Simulation summary

At the DD-PBE0 level, amorphous In2O3 (in cells of 150 atoms) (remark: a learned potential made the glass; larger cells give narrower gaps) shows a theoretical Eg (incl. band tails) of 2.44 eV.
According to HSE06 on r2SCAN+rVV10 cells, hydrogenated amorphous silicon carbonitride (SiCN:H) with 21% H (remark: the glass is a bond-switching model) has a theoretical electronic gap with band tails included of 3.91 eV.